When a V$_{\mathrm{Ga}}^{0}$ center (site 2 of 4) in Sc$_{2}$TiGa$_{9}$ [P4/mmm] (24 atoms/cell) is calculated with DFT (r2SCAN), the density of states N(E) averaged over approximately E$_{F}$ ± 0.4 eV is 0.354 states/eV per atom.
We ran r2SCAN+rVV10 on a sheet of HPbOI and found that its theoretical largest energy gap near the Fermi level is 3.027 eV and its theoretical gap between the highest occupied and lowest unoccupied levels is 3.027 eV.